Computed values

Ti5Sb (Cmmm)
functional: PET-MAD-S 1.6 (machine-learned potential)
energy of formation: -0.28 eV per atom

ordered Ge₂.₅Si₄.₅C (Pm), Sn on the Si site (Sn(Si)) (site 4 of 9), 1/18 substitution
functional: SCAN
theoretical gap between filled and empty levels: 0.000 eV

La₃Al₂Ge₄ (C2/m)
functional: vdW-DF-cx
remark: doubtful: it includes the strain energy of another functional's geometry
energy of formation: -0.70 eV per atom

Mn2GeI6 (P-31m)
functional: HSE06 hybrid DFT
remark: not the ground state
net moment: 1.11 μB per atom

ordered GaP₀.₇₅As₀.₂₅ (Cmc2₁), Si on the As site (Si(As)), 1/4 substitution
functional: r2SCAN meta-GGA
substitution energy: 1.76 eV

La2Rh4AgAs3 (C222), Pt substituting for Rh (site 2 of 3), 1 in 12
functional: DFT-LDA
density of states within about 0.4 eV of the Fermi level: 0.611 states/eV per atom

CsZnAs (C2/m), P substituting for As, 1 in 12
functional: r2SCAN meta-GGA
lattice constant a: 14.51 Å
lattice constant b: 4.188 Å
lattice constant c: 6.755 Å
mean distance from the doped site to its 3 nearest neighbours: 2.389 Å
change in volume per atom: -0.514 %

ordered Ga₀.₆Al₀.₄As (Cm), P on the As site (P(As)) (site 1 of 5), 1/15 substitution
functional: evGW0@r2SCAN
theoretical widest gap near the Fermi level: 1.805 eV
theoretical gap between filled and empty levels: 1.805 eV
measured: Ga0.6Al0.4As (alloy, F-43m): band gap 1.92 eV (film, 296 K, band-edge photoluminescence peak energy, composition by AES)

RbZnP (P6̄m2), Te on the P site (Te(P)), 1/12 substitution
functional: HSE06 hybrid DFT
remark: doubtful: it includes the strain energy of another functional's geometry
substitution energy: 0.34 eV

InGa₃Al₂N₆ (P3m1), Cd on the Ga site (Cd(Ga)) (site 1 of 3), 1/12 substitution
functional: SevenNet-l3i5+D3(BJ) (machine-learned potential)
substitution energy: 3.14 eV

α-bismuth telluride, isolated sheet, 2-layer-thick film
functional: r2SCAN+D3(BJ)
mean electron mass: 0.10 electron masses

(111)-oriented Rb₂WBr₆ surface (Fm3̄m), film thickness 17.9 Å
functional: r2SCAN meta-GGA
surface energy: 0.09 J/m²

Sc₄AsSe₄ (I4/m)
functional: DFT (PBEsol)
elastic constant C33: 174.0 GPa
elastic constant C44: 34.20 GPa
Poisson's ratio (Hill average): 0.224
longitudinal speed of sound in a polycrystal: 5.144 km/s
transverse speed of sound in a polycrystal: 3.068 km/s
elastic Debye temperature: 363.7 K

ordered Ga₀.₆₂₅Al₀.₃₇₅P (Cm), neutral Ga vacancy (V(Ga)) (site 1 of 5), simulation box of 32 atoms
functional: r2SCAN+D3(BJ)
remark: doubtful: the moment doesn't fit the electron count, so bands are partly filled on this k-mesh
net spin moment of the cell: 1.111 μB
largest spin moment on one atom: 0.377 μB

double perovskite strontium gallium tantalate (Fm3̄m), P on the O site (P(O)), 1/18 substitution
functional: DFT (PBEsol)
remark: doubtful: the cell isn't fully relaxed
net spin moment of the cell: 0.125 μB
largest spin moment on one atom: 0.050 μB

(100)-oriented Pu₂Rh₂In surface (P4/mbm), film thickness 11.1 Å
functional: r2SCAN meta-GGA
theoretical band gap: 0.00 eV